Calculated properties

tetragonal Ca2 Mo1 O8 Se1 (space group #82) | DFT-r2SCAN | shear modulus (Hill average) 43.23 GPa | Young's modulus (Hill average) 111.6 GPa | highest zone-centre vibration of the computed cell 895.4 cm⁻¹ | energy of mixing from CaMoO4 and CaSeO4 in the I41/a structure -2.557 meV/atom | Poisson's ratio (Hill average) 0.290 | longitudinal speed of sound in a polycrystal 5.930 km/s
Co4AsP3SeS3 (space group R3) | PBE0-1/3 | shear modulus (Hill average) 135.3 GPa | Young's modulus (Hill average) 310.4 GPa | elastic constant C11 330.1 GPa | elastic constant C12 59.80 GPa | elastic constant C13 62.05 GPa | elastic constant C33 292.5 GPa
TiNbGaC (space group P-6m2) | PET-OMat-S (machine-learned potential) | shear modulus (Hill average) 99.67 GPa | Young's modulus (Hill average) 245.2 GPa | elastic constant C11 274.8 GPa | elastic constant C12 85.10 GPa | elastic constant C13 94.82 GPa | elastic constant C33 262.0 GPa
orthorhombic Au3 Ga1 Sr2 (space group #25) | PET-OMat-S (machine-learned potential) | shear modulus (Hill average) 20.00 GPa | Young's modulus (Hill average) 52.64 GPa | Poisson's ratio (Hill average) 0.316 | longitudinal speed of sound in a polycrystal 2.885 km/s | transverse speed of sound in a polycrystal 1.496 km/s | elastic Debye temperature 168.5 K